compound & symmetry & theory & shear modulus [GPa] & Young's modulus [GPa] \\
\hline
monoclinic Cs1 Ge1 S4 Y1 & P2$_1$ & DFT (r2SCAN) & 14 & 36 \\
Sr2Mg5Ag5 & Pmmm & r2SCAN+rVV10 & 23 & 59 \\
orthorhombic Cu1 N2 Ti4 & Cmcm & r2SCAN+rVV10 & 124 & 311 \\
trigonal Ga1 Mg2 Pt2 & P$\bar{3}$m1 & DFT (r2SCAN) & 39 & 104 \\
orthorhombic Pt1 Si1 Y2 & Amm2 & DFT (r2SCAN) & 43 & 112 \\
orthorhombic B1 Ni2 Rh1 & Pnma & DFT (r2SCAN) & 79 & 215 \\
weberite-type Tb$_3$NbO$_7$ & - & DFT (r2SCAN) & 84 & 213 \\
orthorhombic Ca1 O6 V4 & Cmcm & DFT (r2SCAN) & 82 & 213 \\
orthorhombic In4 Pb1 Sr3 & Cmcm & DFT (PBEsol) & 23 & 58 \\
cubic Pd7 Te1 & Fm$\bar{3}$m & DFT (r2SCAN) & 26 & 75 \\
CuAl2S4 & Fd-3m & DFT (r2SCAN) & 34 & 91 \\
monoclinic hafnium tritelluride (HfTe$_3$) & P2$_1$/m & DFT (LDA) & 22 & 56 \\
rhombohedral Ce3 Np1 O8 & R$\bar{3}$m & DFT (PBEsol) & 83 & 219 \\
Pt5SiSb & P4/mmm & DFT (r2SCAN) & 26 & 74 \\
Mn2Ir & Cmcm & DFT (r2SCAN) & 101 & 250 \\
tetragonal Cu4 Mn1 Pd3 & P4/mmm & DFT (r2SCAN) & 50 & 136 \\
triclinic Hf7 Ir1 O16 & P1 & DFT (r2SCAN) & 70 & 169 \\
olivine Lu$_2$ZnS$_4$ & - & DFT (r2SCAN) & 35 & 90 \\
Ba4CaCuSi8B4O28 & Fmm2 & DFT (r2SCAN) & 50 & 127 \\
hexagonal La10 Sb3 Te3 & P$\bar{6}$2m & r2SCAN+rVV10 & 31 & 79 \\
cubic Ge7 Pb1 & P$\bar{4}$3m & DFT (r2SCAN) & 42 & 102 \\
manganese metasilicate clinopyroxene & - & r2SCAN+U & 48 & 121 \\
monoclinic Fe1 Mo8 O32 Zr7 & C2 & r2SCAN+U & 111 & 290 \\
Ti6C5 & C2/m & DFT (r2SCAN) & 173 & 408 \\